First-principles data

When K2Li2OI2 (I4/mmm) is calculated with PBEsol (remark: doubtful), the m_h* (harmonic average over directions) is 2.165 m_e.
When an atomically thin sheet of SnCdSe2 (lattice fixed to that of SnHgSe2) is calculated with PBEsol, the m_h* (harmonic average over directions) is 0.672 m_e.